Calculated properties

With LDA, we obtain for TiS2 (P-3m1) an average electron speed at the Fermi level of 3.562 10⁵ m/s.
Calculations on InAu3 (Fm-3m) with PBEsol (remark: doubtful) yield an average electron speed at the Fermi level of 13.39 10⁵ m/s.
Calculations on NiAs-type scandium monotelluride (ε_biax = +1% in the (0001) plane) with PBE (remark: doubtful) yield an average electron speed at the Fermi level of 3.397 10⁵ m/s.
Calculations on ordered RuGe0.5Si0.5 (P4/mmm) (ε_biax = +1% in the (110) plane) with revTPSS (remark: doubtful) yield an average electron speed at the Fermi level of 7.636 10⁵ m/s.
With PBEsol, we obtain for Mg3Bi (Pm-3m) (remark: doubtful) an average electron speed at the Fermi level of 9.963 10⁵ m/s, a Hill-averaged shear modulus G_H of 10.68 GPa, an E_VRH of 29.59 GPa, a second-order elastic constant C44 of 12.31 GPa, a ν_H of 0.385 and a longitudinal wave velocity of the polycrystalline aggregate of 3.412 km/s.
With vdW-DF, we obtain for NiCu3 (Pmm2) (remark: doubtful) an average electron speed at the Fermi level of 4.644 10⁵ m/s.
Calculations on Ag2PdSn (P3m1) with LDA (remark: doubtful) yield an average electron speed at the Fermi level of 8.170 10⁵ m/s.
With AM05, we obtain for ordered Hf0.5Zr0.5N (P-6m2) (remark: doubtful) an average electron speed at the Fermi level of 5.754 10⁵ m/s.
Calculations on PtCoOSe (R3m) (+1.5% uniaxial strain parallel to [11-20]) with PBE yield an average electron speed at the Fermi level of 3.136 10⁵ m/s, an elastic strain energy of 0.992 meV/atom and a uniaxial stress (tension positive) of 1.573 GPa.
With LDA, we obtain for ordered TiSi0.5Ge0.5 (P-6m2) an average electron speed at the Fermi level of 3.000 10⁵ m/s.
Calculations on FeCoNi2 (Cm) (ε_biax = +3% in the (001) plane) with LDA yield an average electron speed at the Fermi level of 2.444 10⁵ m/s, a spin polarization around the Fermi energy of -63.18 %, a largest atomic spin magnetic moment of 2.420 Bohr magnetons, an elastic strain energy of 19.68 meV/atom and a ⟨σ_∥⟩ (tension positive) of 9.673 GPa.
Calculations on thorium disilicide (Fm-3m) with PBEsol (remark: doubtful) yield an average electron speed at the Fermi level of 6.915 10⁵ m/s.
With rSCAN, we obtain for MoAl (Cmmm) (+3% uniaxial strain along [100]) (remark: doubtful) an average electron speed at the Fermi level of 6.359 10⁵ m/s.
Calculations on selenium (C2/m) with TPSS yield an average electron speed at the Fermi level of 5.525 10⁵ m/s.
Calculations on GdIn (Pm-3m) (constrained to the CaIn lattice) with PBEsol yield an average electron speed at the Fermi level of 3.566 10⁵ m/s and a largest atomic spin magnetic moment of 6.844 Bohr magnetons.
Calculations on TaVN2 (P4/mmm) (constrained to the TaNbN2 lattice) with WC yield an average electron speed at the Fermi level of 4.578 10⁵ m/s.
With LDA, we obtain for Tl2SbBi (P4/mmm) (remark: doubtful) an average electron speed at the Fermi level of 6.098 10⁵ m/s.
With PBE, we obtain for cadmium selenide (Fm-3m) an average electron speed at the Fermi level of 4.127 10⁵ m/s.
With WC, we obtain for NiAg (R-3m) (+1% uniaxial strain along [0001]) an average electron speed at the Fermi level of 3.086 10⁵ m/s.
Calculations on TaTiRu2 (P4/mmm) with PBEsol yield an average electron speed at the Fermi level of 3.405 10⁵ m/s.
With r2SCAN, we obtain for CsCl-type AuLi (Pm-3m) (remark: doubtful) an average electron speed at the Fermi level of 10.20 10⁵ m/s.
Calculations on InGaSeTe (P4mm) with optB86b-vdW yield an average electron speed at the Fermi level of 7.970 10⁵ m/s.
With PW91, we obtain for V2CSi (R-3m) an average electron speed at the Fermi level of 2.810 10⁵ m/s.
With PBEsol, we obtain for FeCo3 (Pm-3m) (remark: doubtful) an average electron speed at the Fermi level of 2.942 10⁵ m/s.
Calculations on Fe2CoPd (P4/mmm) with PBEsol (remark: doubtful) yield an average electron speed at the Fermi level of 3.694 10⁵ m/s.
With r²SCAN+D3(BJ), we obtain for InGaNSb (R3m) (remark: doubtful) an average electron speed at the Fermi level of 4.545 10⁵ m/s.
With WC, we obtain for NiAs-type vanadium phosphide (remark: doubtful) an average electron speed at the Fermi level of 2.309 10⁵ m/s.
Calculations on CsCl-type AgZn with LDA (remark: doubtful) yield an average electron speed at the Fermi level of 14.27 10⁵ m/s.
Calculations on NiCu (Pm-3m) with PBEsol yield an average electron speed at the Fermi level of 2.200 10⁵ m/s and a largest atomic spin magnetic moment of 0.190 Bohr magnetons.
With PBE, we obtain for alpha-nickel(II) sulfide (P63/mmc) (+2.4% biaxial (11-20) strain at constant perpendicular cell length) (remark: doubtful) an average electron speed at the Fermi level of 3.275 10⁵ m/s.
With PBE, we obtain for CuAl3 (R-3m) an average electron speed at the Fermi level of 10.20 10⁵ m/s, a polarization-averaged intraband plasma energy of 9.645 eV, an in-plane Drude plasma frequency of 9.611 eV, a Drude plasma frequency for light polarized along c of 9.712 eV, an orientationally averaged ρλ figure of merit of 6.669 10⁻¹⁶ Ω m² and a ρ_0λ within the basal plane of 6.613 10⁻¹⁶ Ω m².
Calculations on GaSn3 (Fm-3m) (at p = 3 GPa) with PBEsol (remark: doubtful) yield an average electron speed at the Fermi level of 11.15 10⁵ m/s.